Zn4LaCe in Imm2, (001)-plane biaxial strain: +0.75% | PBEsol (remark: doubtful) | density of states within about 0.2 eV of the Fermi level: 1.540 states/eV per atom | spin polarisation near the Fermi level: 33.34 %
Mn2NCl in P3m1, (0001)-plane biaxial strain: -1.2% | LDA | density of states within about 0.2 eV of the Fermi level: 0.649 states/eV per atom | mean Fermi velocity: 1.920 10⁵ m/s | spin polarisation near the Fermi level: 33.96 % | largest spin moment on one atom: 3.452 μB
V2HfTa2C5 in Immm, +1.6% biaxial strain in the (010) plane, other dimensions held | r2SCAN (remark: doubtful: the k-mesh, or the interpolation on it, may be too coarse) | density of states within about 0.2 eV of the Fermi level: 0.375 states/eV per atom
Bi2Cd in P6/mmm | revTPSS | density of states within about 0.2 eV of the Fermi level: 0.601 states/eV per atom | mean Fermi velocity: 8.904 10⁵ m/s
Ba3Al2Si2 in Immm, +3% biaxial strain in the (100) plane | WC | density of states within about 0.2 eV of the Fermi level: 0.500 states/eV per atom
Mg2Pb3As3 in P4mm | LDA (remark: doubtful) | density of states within about 0.2 eV of the Fermi level: 0.472 states/eV per atom
MnCo3Fe4 in P4/mmm | PBEsol | density of states within about 0.2 eV of the Fermi level: 0.914 states/eV per atom | spin polarisation near the Fermi level: -7.47 % | largest spin moment on one atom: 2.718 μB
MnP-type chromium phosphide, (001)-plane biaxial strain: +0.75% | r2SCAN | density of states within about 0.2 eV of the Fermi level: 0.735 states/eV per atom | energy relative to the unstrained cell: 1.542 meV/atom | mean in-plane stress, positive in tension: 2.813 GPa
Sn2CuAu in P-3m1 | PBEsol | density of states within about 0.2 eV of the Fermi level: 0.321 states/eV per atom | mean Fermi velocity: 11.34 10⁵ m/s
TaCr3CN3 in P3m1 | r2SCAN | density of states within about 0.2 eV of the Fermi level: 0.396 states/eV per atom
Ti3WSi4 in Pmm2, uniaxial strain ∥ [001]: -1% | r2SCAN (remark: doubtful: the average over energy may be far from the value at the Fermi level itself, and can even change the other way) | density of states within about 0.2 eV of the Fermi level: 0.431 states/eV per atom
AlGaNAs in Pmc21 | PBEsol | density of states within about 0.2 eV of the Fermi level: 0.020 states/eV per atom